Calculated properties

Formula; System; Functional; Remark; ¹⁷O quadrupole coupling constant (C_Q) [MHz]; Quadrupolar asymmetry
a-InGaZnO4; "O atom (bonded to 1 In and 2 Ga; 3.49 Å from the defect) at an O vacancy holding one H (charge -1; as H on metal; the missing O was bonded to 2 Ga and 1 Zn; nearest metals Ga at 1.9 Å, Zn at 2.5 Å, Ga at 2.9 Å, Ga at 3.1 Å and In at 3.6 Å)"; r2SCAN; "such values missed their lab check; a learned potential made the glass; metals trap two of the electrons, and in HSE06 such forms are almost never as stable as charge +1; includes a lasting rearrangement of the glass"; 5.13; 0.29